Calculated properties

crystal; space group; method; remark; highest phonon wavenumber at q = 0 (without LO–TO splitting) [cm^-1]
Ba3Sc2O5F2; I4/mmm, #139; DFT (r2SCAN); without LO-TO splitting; 701
BaZn2Si2; I4/mmm, #139; DFT (r2SCAN); without LO-TO splitting; 373